Task: estimate the r²SCAN+rVV10 result for one W atom on free-standing monolayer 1H-MoS2 with O in place of one S of the upper face (where it lands from above, in a periodic sheet of 81 atoms).
Answer: E_HOMO vs. vacuum level on the side with the atom -5.00 eV and LUMO level, with the atom-side vacuum level as zero -4.38 eV

Q: What does HSE06+rVV10 on r²SCAN+rVV10 geometries give for one Nb atom on free-standing pristine monolayer 1T-PtSe2 (where it lands, in a periodic sheet of 48 atoms)?
A: The E_HOMO vs. vacuum level on the side with the atom is -5.34 eV and the LUMO level, with the atom-side vacuum level as zero is -4.55 eV.

Task: estimate the r²SCAN+rVV10 result for one Na atom on free-standing pristine monolayer 1H-MoSe2 (where it lands, in a periodic sheet of 81 atoms) (remark: the spin state depends on the k-mesh).
Answer: E_HOMO vs. vacuum level on the side with the atom -3.39 eV and LUMO level, with the atom-side vacuum level as zero -3.30 eV

Q: What does r²SCAN+rVV10 give for single Mo atom on suspended single-layer GaS with one V_S in the top face (as adsorbed, incident from above, supercell with 63 atoms in the sheet)?
A: The E_HOMO vs. vacuum level on the side with the atom is -5.58 eV and the LUMO level, with the atom-side vacuum level as zero is -4.73 eV.

Task: estimate the r²SCAN+rVV10 result for one nickel atom on a suspended hexagonal BN single layer with a four-atom nanopore centred on a missing B site, its three neighbours also missing (adsorption minimum, periodically repeated 68-atom sheet).
Answer: E_HOMO vs. vacuum level on the side with the atom -4.15 eV and LUMO level, with the atom-side vacuum level as zero -2.17 eV

Task: estimate the r²SCAN+rVV10 result for one Sr atom on free-standing monolayer 1H-MoS2 with two neighbouring S vacancies in the upper face (where it lands from above, in a periodic sheet of 79 atoms).
Answer: E_HOMO vs. vacuum level on the side with the atom -4.62 eV and LUMO level, with the atom-side vacuum level as zero -4.09 eV

Q: What does r²SCAN+rVV10 give for one lithium atom on free-standing monolayer 1H-MoSe2 with a vacancy of one molybdenum and three of its selenium neighbours (cut from the upper face) (as adsorbed, incident from above, supercell with 77 atoms in the sheet)?
A: The E_HOMO vs. vacuum level on the side with the atom is -5.06 eV and the LUMO level, with the atom-side vacuum level as zero is -4.70 eV.

Task: estimate the r²SCAN+rVV10 result for one palladium atom on free-standing monolayer 1H-MoS2 with a vacancy of one molybdenum and three of its sulfur neighbours (cut from the upper face) (as adsorbed, incident from above, supercell with 77 atoms in the sheet).
Answer: E_HOMO vs. vacuum level on the side with the atom -5.79 eV and LUMO level, with the atom-side vacuum level as zero -5.42 eV

Task: estimate the r²SCAN+rVV10 result for one Nb atom on free-standing pristine monolayer 1T-HfS2 (where it lands, in a periodic sheet of 48 atoms).
Answer: E_HOMO vs. vacuum level on the side with the atom -5.28 eV and LUMO level, with the atom-side vacuum level as zero -4.90 eV

Q: What does r²SCAN+rVV10 give for isolated Pt atom on free-standing monolayer h-BN with a tetravacancy (one N and its 3 neighbours removed) whose 6 rim sites are occupied by O (adsorption minimum, periodically repeated 68-atom sheet)?
A: The E_HOMO vs. vacuum level on the side with the atom is -5.14 eV and the LUMO level, with the atom-side vacuum level as zero is -3.53 eV.

Task: estimate the HSE06+rVV10 on r²SCAN+rVV10 geometries result for one V atom on free-standing pristine monolayer 1T-HfS2 (where it lands, in a periodic sheet of 48 atoms) (remark: the spin state depends on the k-mesh).
Answer: E_HOMO vs. vacuum level on the side with the atom -4.95 eV and LUMO level, with the atom-side vacuum level as zero -4.55 eV

Q: What does HSE06+rVV10 on r²SCAN+rVV10 geometries give for single Re atom on free-standing monolayer 1H-WS2 with a single W vacancy (adsorption minimum, periodically repeated 80-atom sheet) (remark: the spin state depends on the k-mesh)?
A: The E_HOMO vs. vacuum level on the side with the atom is -4.43 eV and the LUMO level, with the atom-side vacuum level as zero is -3.91 eV.

Q: What does HSE06+rVV10 on r²SCAN+rVV10 geometries give for one Sn atom on free-standing monolayer 1H-WS2 with one W vacancy (where it lands, in a periodic sheet of 80 atoms)?
A: The E_HOMO vs. vacuum level on the side with the atom is -5.47 eV and the LUMO level, with the atom-side vacuum level as zero is -4.67 eV.

Task: estimate the r²SCAN+rVV10 result for one Cu atom on free-standing monolayer h-BN with a single B vacancy, at 2% biaxial tension (where it lands, in a periodic sheet of 71 atoms).
Answer: E_HOMO vs. vacuum level on the side with the atom -5.92 eV and LUMO level, with the atom-side vacuum level as zero -4.47 eV

Task: estimate the HSE06+rVV10 on r²SCAN+rVV10 geometries result for single Ti atom on freestanding pristine monolayer MoS2 in the 1H phase (adsorption minimum, periodically repeated 81-atom sheet).
Answer: E_HOMO vs. vacuum level on the side with the atom -4.30 eV and LUMO level, with the atom-side vacuum level as zero -3.70 eV

Q: What does r²SCAN+rVV10 give for Sr single atom on suspended monolayer h-BN with a single V_B defect (adsorption minimum, periodically repeated 71-atom sheet)?
A: The E_HOMO vs. vacuum level on the side with the atom is -4.12 eV and the LUMO level, with the atom-side vacuum level as zero is -3.56 eV.

Task: estimate the r²SCAN+rVV10 result for Li adatom on free-standing 1H-MoS2 monolayer with a θ = 21.8° 5-7 tilt GB featuring S-S bonds (adsorption minimum, periodically repeated 120-atom sheet) (remark: the cell has a second, opposite boundary; the spin state depends on the k-mesh).
Answer: E_HOMO vs. vacuum level on the side with the atom -5.21 eV and LUMO level, with the atom-side vacuum level as zero -5.14 eV

Q: What does r²SCAN+rVV10 give for one rhodium atom on an unsupported 1T-phase PtSe2 monolayer with one selenium vacancy on the upper side (as adsorbed, incident from above, supercell with 47 atoms in the sheet)?
A: The E_HOMO vs. vacuum level on the side with the atom is -5.79 eV and the LUMO level, with the atom-side vacuum level as zero is -4.93 eV.

Q: What does HSE06+rVV10 on r²SCAN+rVV10 geometries give for free-standing monolayer h-BN with a single B vacancy, at 2% biaxial tension (sheet supercell, N_atoms = 71)?
A: The energy of the highest occupied state referenced to the vacuum level is -6.67 eV and the lowest unoccupied level relative to vacuum is -4.45 eV.

Task: estimate the HSE06+rVV10 on r²SCAN+rVV10 geometries result for single Co atom on freestanding pristine monolayer MoTe2 in the 1H phase (adsorption minimum, periodically repeated 63-atom sheet).
Answer: E_HOMO vs. vacuum level on the side with the atom -4.29 eV and LUMO level, with the atom-side vacuum level as zero -3.68 eV

Task: estimate the r²SCAN+rVV10 result for one Mn atom on free-standing pristine monolayer 1T-HfSe2 (where it lands, in a periodic sheet of 48 atoms).
Answer: E_HOMO vs. vacuum level on the side with the atom -4.93 eV and LUMO level, with the atom-side vacuum level as zero -4.73 eV

Q: What does r²SCAN+rVV10 give for Ni adatom on free-standing 1H-MoS2 monolayer with a θ = 21.8° 5-7 tilt GB featuring S-S bonds (adsorption minimum, periodically repeated 120-atom sheet) (remark: the cell has a second, opposite boundary)?
A: The E_HOMO vs. vacuum level on the side with the atom is -5.51 eV and the LUMO level, with the atom-side vacuum level as zero is -5.45 eV.

Q: What does HSE06+rVV10 on r²SCAN+rVV10 geometries give for one Bi atom on free-standing pristine monolayer 1H-WSe2 (where it lands, in a periodic sheet of 81 atoms)?
A: The E_HOMO vs. vacuum level on the side with the atom is -5.36 eV and the LUMO level, with the atom-side vacuum level as zero is -3.48 eV.

Q: What does HSE06+rVV10 on r²SCAN+rVV10 geometries give for one Na atom on free-standing monolayer 1T-PtS2 with two S vacancies, one in each face and as close as they can be (where it lands, in a periodic sheet of 46 atoms)?
A: The E_HOMO vs. vacuum level on the side with the atom is -5.41 eV and the LUMO level, with the atom-side vacuum level as zero is -4.22 eV.